DFT results

Q: What does r2SCANh give for KNa3WO5 (C2/m)?
A: The formation energy is -2.1 eV/atom.

In experiments on AgGaTe2 (I-42d), the formation enthalpy is -140.2 kJ/mol.
Task: estimate the r²SCAN result for AgGaTe2 (I-42d).
Answer: formation energy -0.3 eV/atom

Task: estimate the r²SCAN result for half-Heusler TiRhSb (F-43m).
Answer: formation energy -0.9 eV/atom

Task: estimate the r²SCAN result for Na2BaCuV2O8 (C2/c).
Answer: formation energy -2.4 eV/atom

Task: estimate the HSE06 result for LiNiMnO4 (Imma).
Answer: formation energy -1.6 eV/atom

Q: What does r2SCANh give for Mg2Pt3O8 (P6_3mc)?
A: The formation energy is -1.3 eV/atom.

Task: estimate the r²SCAN result for Ba5IrAu2 (C2/c).
Answer: formation energy -0.5 eV/atom

Task: estimate the r²SCAN result for K2BH4 (P2_1/m).
Answer: formation energy -0.4 eV/atom